Crystal  Symmetry  Method  Result  measured
Ga4AlP5  No. 119  MACE-MPA-0+D3(BJ) (machine-learned potential)  GH 40.59 GPa; Young's modulus E in the Hill approximation 105.4 GPa; elastic tensor component C11 149.8 GPa; elastic tensor component C12 41.86 GPa; elastic tensor component C13 69.13 GPa; elastic tensor component C33 123.4 GPa  -
ZrTiNbN3  Imm2  PET-OMAD-S (machine-learned potential)  GH 133.4 GPa; Young's modulus E in the Hill approximation 342.2 GPa  -
Ca4Li7Al  No. 10  SevenNet-0 (machine-learned potential)  GH 9.03 GPa; Young's modulus E in the Hill approximation 23.65 GPa; max. Γ phonon freq. (computed cell) 284.7 cm-1; alloy formation enthalpy from the Fd-3m parent compounds CaAl2 and CaLi2 -11.07 meV/atom; Poisson's ratio (Hill) 0.309; polycrystalline longitudinal sound velocity 5.151 km s⁻¹  -
Li5Al4  No. 164  SevenNet-0 (machine-learned potential)  GH 16.05 GPa; Young's modulus E in the Hill approximation 42.31 GPa; elastic tensor component C11 79.90 GPa; elastic tensor component C12 28.50 GPa; elastic tensor component C13 14.09 GPa; elastic tensor component C33 77.16 GPa  -
MgCd3Zn2O6  P3m1  SevenNet-0 (machine-learned potential)  GH 24.41 GPa; Young's modulus E in the Hill approximation 67.89 GPa; elastic tensor component C11 135.7 GPa; elastic tensor component C12 82.63 GPa; elastic tensor component C13 83.74 GPa; elastic tensor component C33 165.3 GPa  -
InSbSeTe2  No. 160  PET-OMAD-S+D3(BJ) (machine-learned potential)  GH 17.86 GPa; Young's modulus E in the Hill approximation 48.20 GPa; elastic tensor component C11 79.00 GPa; elastic tensor component C12 39.07 GPa; elastic tensor component C13 42.11 GPa; elastic tensor component C33 75.95 GPa  -
Hf3Zr2C5  R-3m  PET-MAD-S 1.6 (machine-learned potential)  GH 166.3 GPa; Young's modulus E in the Hill approximation 395.9 GPa; elastic tensor component C11 428.1 GPa; elastic tensor component C12 97.75 GPa; elastic tensor component C13 112.9 GPa; elastic tensor component C33 411.6 GPa  -
WCoMo2  No. 12  MACE-MPA-0 (machine-learned potential)  GH 72.38 GPa; Young's modulus E in the Hill approximation 197.7 GPa; max. Γ phonon freq. (computed cell) 221.3 cm-1  -
LiNbO3-type MgTiO3  -  rigid-ion Morse (force field)  GH 103.7 GPa; Young's modulus E in the Hill approximation 264.2 GPa; elastic tensor component C11 344.7 GPa; elastic tensor component C12 127.0 GPa; elastic tensor component C13 119.3 GPa; elastic tensor component C33 333.1 GPa  -
ZrSnGe2O8  No. 2  PBEsol  GH 122.8 GPa; Young's modulus E in the Hill approximation 313.8 GPa; max. Γ phonon freq. (computed cell) 727.8 cm-1; Poisson's ratio (Hill) 0.277; polycrystalline longitudinal sound velocity 7.735 km s⁻¹; vt (polycrystal) 4.293 km s⁻¹  -
TaVN2  No. 187  SevenNet-0 (machine-learned potential)  GH 92.84 GPa; Young's modulus E in the Hill approximation 256.8 GPa; elastic tensor component C11 569.8 GPa; elastic tensor component C12 354.1 GPa; elastic tensor component C13 165.7 GPa; elastic tensor component C33 777.6 GPa  -
SnGeSi2O8  C2  SevenNet-l3i5 (machine-learned potential)  GH 22.26 GPa; Young's modulus E in the Hill approximation 43.73 GPa; max. Γ phonon freq. (computed cell) 1045 cm-1; alloy formation enthalpy from the C2221 parent compounds SnSiO4 and GeSiO4 1.727 meV/atom  -
Mg4OF6  P42/nmc  SevenNet-0 (machine-learned potential)  GH 34.74 GPa; Young's modulus E in the Hill approximation 91.28 GPa; elastic tensor component C11 148.0 GPa; elastic tensor component C12 70.02 GPa; elastic tensor component C13 38.38 GPa; elastic tensor component C33 148.2 GPa  -
KNaPd4O6  R3m  MACE-MPA-0 (machine-learned potential)  GH 14.90 GPa; Young's modulus E in the Hill approximation 40.36 GPa; max. Γ phonon freq. (computed cell) 478.7 cm-1; alloy formation enthalpy from the R-3m parent compounds KPd2O3 and NaPd2O3 14.71 meV/atom; Poisson's ratio (Hill) 0.354  -
Sc3InN4  No. 65  PBE  GH 127.0 GPa; Young's modulus E in the Hill approximation 311.0 GPa  -
HfZrN2  P4/mmm  PET-OMAD-S (machine-learned potential)  GH 145.6 GPa; Young's modulus E in the Hill approximation 366.9 GPa; alloy formation enthalpy from the Fm-3m parent compounds HfN and ZrN -0.835 meV/atom; Poisson's ratio (Hill) 0.260; polycrystalline longitudinal sound velocity 6.483 km s⁻¹; vt (polycrystal) 3.691 km s⁻¹  -
AgAu  No. 123  PET-OMat-S (machine-learned potential)  GH 21.65 GPa; Young's modulus E in the Hill approximation 60.93 GPa; ΔH_mix from the Fm-3m end members Ag and Au -73.89 meV/atom  -
Pt2AuAg  No. 12  PET-OMAD-S (machine-learned potential)  GH 49.79 GPa; Young's modulus E in the Hill approximation 137.8 GPa; Poisson's ratio (Hill) 0.384; polycrystalline longitudinal sound velocity 3.806 km s⁻¹; vt (polycrystal) 1.650 km s⁻¹; Debye temperature (elastic) 221.2 K  -
AgInTe2  No. 160  PET-OMAD-S (machine-learned potential)  GH 10.58 GPa; Young's modulus E in the Hill approximation 29.16 GPa; elastic tensor component C11 62.02 GPa; elastic tensor component C12 38.50 GPa; elastic tensor component C13 26.28 GPa; elastic tensor component C33 56.20 GPa  -
zinc-blende CdTe  No. 216  Stillinger-Weber (force field)  GH 19.92 GPa; Young's modulus E in the Hill approximation 51.71 GPa; elastic tensor component C11 63.38 GPa; elastic tensor component C12 32.25 GPa; elastic tensor component C44 23.50 GPa; Poisson's ratio (Hill) 0.298  shear modulus = 14.2 GPa, Young's modulus = 35.9 GPa (ceramic, 298 K, hot pressed), C11 = 53.5 GPa (cubic), C12 = 36.5 GPa (cubic, single crystal, 300 K, ultrasonic or resonance frequency), C44 = 20.44 GPa (single crystal, 293 K, ultrasonic), Poisson's ratio = 0.41 (zincblende)
PtPdZn2  No. 47  PET-MAD-S 1.6 (machine-learned potential)  GH 56.24 GPa; Young's modulus E in the Hill approximation 150.1 GPa  -
Sr2ZrSnO6  No. 123  rigid-ion Morse (force field)  GH 96.28 GPa; Young's modulus E in the Hill approximation 242.4 GPa; elastic tensor component C11 289.3 GPa; elastic tensor component C12 129.7 GPa; elastic tensor component C13 79.91 GPa; elastic tensor component C33 348.8 GPa  -
FeCoB2  No. 119  MACE-MPA-0 (machine-learned potential)  GH 144.2 GPa; Young's modulus E in the Hill approximation 360.7 GPa; elastic tensor component C11 337.3 GPa; elastic tensor component C12 205.4 GPa; elastic tensor component C13 163.7 GPa; elastic tensor component C33 439.5 GPa  -
YGa2Sc9N12  No. 12  MACE-MPA-0+D3(BJ) (machine-learned potential)  GH 139.1 GPa; Young's modulus E in the Hill approximation 341.2 GPa; max. Γ phonon freq. (computed cell) 678.5 cm-1; alloy formation enthalpy from the Cmmm parent compounds YSc3N4 and GaSc3N4 17.48 meV/atom; Poisson's ratio (Hill) 0.226; polycrystalline longitudinal sound velocity 8.919 km s⁻¹  -